First-principles data

At the r2SCAN+rVV10 level, Ga1 K1 La2 S5 [I4/mcm] shows a density of 4.17 g/cm³, an energy above competing phases of 50 meV/atom and a cohesive energy of 5.00 eV/atom.
At the r2SCAN level, monocalcium aluminate (CaAl2O4) [C2/c] shows a density of 3.46 g/cm³, an energy above competing phases of 35 meV/atom and a cohesive energy of 6.24 eV/atom. In the lab, CaAl2O4 (P21/c) shows a density of 2.98 g/cm³.
According to r2SCAN+U, MgMo2O7 [R-3m] has a density of 2.61 g/cm³ and an energy above competing phases of 22 meV/atom.
At the r2SCAN+U level, Fe2Mo3O8 [Cm] shows a density of 5.78 g/cm³ and an energy above competing phases of 192 meV/atom. Experiment gives Fe2Mo3O8 (kamiokite, P63mc) a density of 5.96 g/cm³ (measured specific gravity).
At the r2SCAN+rVV10 level, tetragonal cesium azide shows a density of 3.46 g/cm³, an energy above competing phases of -20 meV/atom and a cohesive energy of 4.04 eV/atom. Measurements on it find a density of 3.5 g/cm³ (approximate).
At the r2SCAN+rVV10 level, Cs2PdBr4 [Cmce] shows a density of 4.59 g/cm³, an energy above competing phases of -1 meV/atom and a cohesive energy of 3.09 eV/atom.
According to r2SCAN, half-Heusler TiNiSb has a density of 7.34 g/cm³, a cohesive energy of 4.51 eV/atom and a states at Fermi level of 0.94 per eV per atom.
At the r2SCAN+rVV10 level, Cr1 In1 S2 [R3m] shows a density of 4.87 g/cm³, a cohesive energy of 3.92 eV/atom and a states at Fermi level of 0.082 per eV per atom.
At the r2SCAN+rVV10 level, Cs1 Mn1 Sb1 [P4/nmm] shows a density of 5.17 g/cm³, an energy above competing phases of -112 meV/atom and a cohesive energy of 2.88 eV/atom.
At the r2SCAN level, B6 Be2 Ni21 [Fm-3m] shows a density of 8.05 g/cm³, an energy above competing phases of 33 meV/atom, a cohesive energy of 5.14 eV/atom and a states at Fermi level of 0.66 per eV per atom.
According to r2SCAN+U, Cs3 F6 Mn2 [I4/mmm] has a density of 4.71 g/cm³ and an energy above competing phases of 156 meV/atom.
At the PBE level, Gd1 Zn3 [Pnma] shows a density of 7.76 g/cm³, an energy above competing phases of -4 meV/atom, a cohesive energy of 2.11 eV/atom and a states at Fermi level of 0.57 per eV per atom.